{"formula": "V2SiO4", "sg": "Fd-3m", "xc": "r2SCAN+U", "maximum magnetic moment on an individual atom [μB]": 2.14, "μ_0M_s [T]": 0.00, "energy gain of the FM state over the most stable alternative spin configuration [meV per magnetic atom]": -350}
{"formula": "IrRhMn2", "sg": "P4/mmm", "xc": "DFT (PBE)", "maximum magnetic moment on an individual atom [μB]": 2.91, "μ_0M_s [T]": 0.00, "magnitude of the spin polarization at the Fermi level [%]": 0.0, "energy gain of the FM state over the most stable alternative spin configuration [meV per magnetic atom]": -311}
{"formula": "VCrCoO7", "sg": "P1", "xc": "r2SCAN+U", "maximum magnetic moment on an individual atom [μB]": 2.94, "μ_0M_s [T]": 0.00, "energy gain of the FM state over the most stable alternative spin configuration [meV per magnetic atom]": -8}
{"formula": "Cu4CoTh", "sg": "Cmmm", "xc": "r2SCAN meta-GGA", "maximum magnetic moment on an individual atom [μB]": 1.51, "μ_0M_s [T]": 0.00, "magnitude of the spin polarization at the Fermi level [%]": 0.0, "energy gain of the FM state over the most stable alternative spin configuration [meV per magnetic atom]": -48}